Calculated properties

Calculations on CaCo2O4 in Pnma with phonons at Γ and the response to a field (r2SCAN) yield a static dielectric constant used in AMSET of 11.4 and a ħω_po of 62 meV.
With r2SCAN+rVV10, we obtain for CdZn2Te3 in Cc a density of 5.75 g/cm^3, an energy relative to competing phases of 5 meV/atom and a cohesive energy per atom of 2.56 eV per atom.
With PBEsol, with independent particles, we obtain for cubic Lu$_{2}$AgHg in Fm$\bar{3}$m (gap: HSE06, wavelength: 365, period: 100, width: 30, height: 150) a film refractive index at 365 nm of 2.23 and a 365 nm k value of the film of 2.12.
Calculations on monoclinic HfTi$_{5}$C$_{5}$ in C2/m with r²SCAN yield a shear elastic modulus of 163 GPa and a Young's modulus of 392 GPa.
With r²SCAN, we obtain for orthorhombic Sc$_{2}$CoP in Amm2 a density of 4.46 g/cm^3, an energy relative to competing phases of 36 meV/atom, a cohesive energy per atom of 5.00 eV per atom and a density of states at the Fermi energy of 0.44 per eV per atom.
Calculations on monoclinic Cd$_{3}$Te$_{2}$Se in Cc with r²SCAN yield a bulk modulus K of 44 GPa.
With r2SCANh, we obtain for tetragonal CuIn$_{2}$AsTe$_{2}$ in I$\bar{4}$m2 a net magnetization of 0.00 μB/atom.
Calculations on orthorhombic thallium pentaphosphide in Pmc2$_{1}$ with HSE yield a calculated energy band gap of 1.73 eV.
With r2SCAN+U, we obtain for Ca2MnTiO6 in P21/c (remark: without scattering by spins) a κ$_{L}$ along a at 300 K (BTE, r2SCAN+U) of 6.91 W/mK, a κ$_{lat}$,b (300 K, BTE, r²SCAN+U) of 6.77 W/mK, a c-axis lattice thermal conductivity at 300 K from the Boltzmann transport equation with r2SCAN+U of 7.22 W/mK, a lattice thermal conductivity along the most conductive direction at 300 K (BTE, r2SCAN+U) of 7.52 W/mK and an average κ$_{L}$ at 300 K without isotope scattering (r2SCAN+U, phonon BTE) of 7.09 W/mK.
With r²SCAN, we obtain for a (101)-oriented V-phase Ti$_{4}$Ni$_{4}$Si$_{7}$ surface (without spin polarization) a surface energy γ of 1.98 J/m2.
Calculations on Cd4SeS3 in Pmn21 with HSE yield a κ$_{lat}$ (a axis, 300 K, HSE06 BTE) of 9.96 W/mK, a κ$_{lat}$ along the b axis at 300 K from the phonon Boltzmann equation in HSE06 of 10.36 W/mK, a HSE06 κ$_{ph}$(300 K) along the crystallographic c axis from the Peierls–Boltzmann equation of 11.43 W/mK, a Λ at κ$_{cum}$/κ$_{L}$ = 0.5 (HSE06 phonon BTE, 300 K) of 325.0 nm, an average lattice thermal conductivity without isotope scattering at 300 K from the Boltzmann transport equation using HSE06 of 10.82 W/mK and a τ$_{4ph}$⁻¹/τ$_{tot}$⁻¹ for heat-carrying phonons at T = 300 K (HSE06, Boltzmann equation) of 26.7 %.
With r²SCAN, we obtain for columbite-type tin(IV) oxide a shear elastic modulus of 91 GPa and a Young's modulus of 238 GPa. Measurements on SnO2 (P42/mnm) find a shear modulus of 101.7 GPa and a Young's modulus of 263 GPa (298 K).
Calculations on Ti2CrB2 in P4/mbm with r²SCAN yield a net magnetization of 0.00 μB/atom.
Calculations on the (110) surface of Sc3MgRu4 in Im-3m with r²SCAN yield a surface energy γ of 1.92 J/m2.
With r2SCAN+rVV10, we obtain for a (13$\bar{3}$)-oriented monoclinic In$_{5}$As$_{3}$Se$_{3}$ surface in Cm a surface energy γ of 0.69 J/m2.
Calculations on a (001)-oriented tetragonal Ca$_{3}$Ga$_{2}$O$_{6}$ surface in I4/mmm with r2SCAN+rVV10 yield a surface energy γ of 1.19 J/m2.
Calculations on tetragonal ThCuPO in P4/nmm with r2SCAN+rVV10 yield a bulk modulus K of 150 GPa.
With r²SCAN, we obtain for the (0001) surface of CsDyO2 in P63/mmc (another cut) (remark: may be polar) a surface energy γ of 1.79 J/m2.
Calculations on tetragonal InSn$_{2}$Sb in I$\bar{4}$2d with r2SCAN+rVV10 (remark: without scattering by electrons; metallic, and in good metals electrons carry most of the heat; the lattice part leaves out scattering by electrons, so may be too high) yield a lattice thermal conductivity along the a axis at 300 K from the Boltzmann transport equation with r2SCAN of 8.43 W/mK, a κ$_{L}$ along b at 300 K (r2SCAN, phonon BTE) of 8.43 W/mK, a phonon thermal conductivity along the c axis at 300 K from r2SCAN Boltzmann transport calculations of 8.02 W/mK, an average lattice thermal conductivity κ$_{L}$ at 300 K without isotope scattering (Boltzmann transport equation, r2SCAN) of 8.40 W/mK and a lattice thermal conductivity along the most conductive direction at 300 K (BTE, r2SCAN) of 8.43 W/mK.
With r2SCAN+rVV10, we obtain for monoclinic Hg$_{4}$CdAs$_{2}$I$_{4}$ in P2$_{1}$ a shear elastic modulus of 6 GPa and a Young's modulus of 18 GPa.
With Boltzmann equation in PBEsol, we obtain for zircon-type LuVO4 in I41/amd (temperature: 300) a directionally averaged lattice thermal conductivity κ$_{l}$ at 300 K from the phonon BTE with PBEsol force constants of 6.20 W/mK, a smallest principal value of the PBEsol BTE lattice thermal conductivity tensor at 300 K of 5.77 W/mK, a ratio of highest to lowest directional lattice thermal conductivity at 300 K from the Boltzmann transport equation with PBEsol of 1.22, an average phonon linewidth-to-frequency ratio at 300 K from the Boltzmann transport equation with PBEsol of 2.61 % and a relative contribution of phonon coherences to the lattice thermal conductivity at 300 K (BTE, PBEsol) of 5.95 %. In the lab, LuVO4 (I41/amd) shows a thermal conductivity of 9.77 W/(m K) (zircon type, along c).
Calculations on monoclinic Hf$_{5}$O$_{2}$ in C2/c with GGA-PBEsol yield an electron-phonon resistivity at 300 K of 69.7 uOhm cm.
With r²SCAN, we obtain for Mg5Ag2 in Ibam an intermediate principal plasma energy normalized to the largest of 0.94, a solar absorptance of a flat surface of 16 %, a visible light transmittance of a film 10 nm thick of 25 %, a plasmonic quality factor −ε$_{1}$/ε$_{2}$ at 633 nm of 1.73, a spectral reflectance at 633 nm of 83 % and a difference in reflectivity between polarization directions at a wavelength of 633 nm of 2 points.
Calculations on In4SnS4 in Pa-3 (temperature: 300) with Boltzmann equation in PET-MAD, on a structure that the potential relaxed and DFT didn't yield a κ$_{C}$/(κ$_{P}$ + κ$_{C}$) at 300 K (phonon BTE, ML potential) of 4.95 %, a proportion of heat-carrying phonon scattering due to 4-phonon interactions at 300 K (Peierls-Boltzmann equation, machine-learning force field) of 7.7 %, a MFP below which phonons contribute 50% of κ$_{lat}$ at 300 K (ML potential, BTE) of 225.0 nm, a BTE-calculated a-axis lattice thermal conductivity κ$_{L}$ at T = 300 K using a machine learning potential (MLP) of 3.30 W/mK, a BTE-calculated LTC along the b axis at 300 K using a machine-learning force field (MLFF) of 3.30 W/mK and a phonon thermal conductivity along the c axis at 300 K from the BTE with an ML potential of 3.30 W/mK.
With r²SCAN, we obtain for a (001)-oriented orthorhombic ScCrC$_{2}$ surface in Pmmn a surface energy γ of 2.14 J/m2.
With r²SCAN, we obtain for a (010)-oriented monoclinic Fe$_{8}$Co$_{2}$Ga surface in C2/m a work function Φ of 3.83 eV.
With r2SCAN+rVV10, we obtain for orthorhombic SrBiO$_{2}$I in Cmcm a heat of formation of -2.06 eV per atom.
With r²SCAN, we obtain for monoclinic RbCo$_{3}$O$_{6}$ in C2/m a net magnetization of 0.00 μB/atom.
Calculations on monoclinic La$_{3}$Ni$_{2}$Ga$_{3}$ in C2/m with r²SCAN yield a calculated energy band gap of 0.00 eV.
With r²SCAN, we obtain for Nb5N6 in P63/mcm a line resistivity at 8 nm linewidth and 300 K (square cross-section, r2SCAN with any spin-orbit coupling correction) of 154.5 uOhm cm, a Drude momentum relaxation time of electrons at 300 K in r2SCAN, with any spin-orbit coupling correction included of 3.9 fs, a phonon contribution to the resistivity at 77 K from Ziman's formula with the r2SCAN functional and any spin-orbit coupling (SOC) correction of 17.59 uOhm cm, a plasma frequency ω$_{p}$ (r²SCAN, with any spin-orbit correction) of 2.82 eV, a phonon-limited TCR at 300 K (r2SCAN, including any SOC correction) of 0.416 % per K and a ratio of the resistivity along the least conductive direction to that along the most conductive of 1.16.
Calculations on trigonal Fe$_{3}$GaSi$_{2}$ in P$\bar{3}$m1 with r²SCAN yield a shear elastic modulus of 143 GPa and a Young's modulus of 360 GPa.
Calculations on Ta11Al4 in P2/m with r²SCAN yield a density of 13.42 g/cm^3, an energy relative to competing phases of 26 meV/atom, a cohesive energy per atom of 7.01 eV per atom and a density of states at the Fermi energy of 0.64 per eV per atom.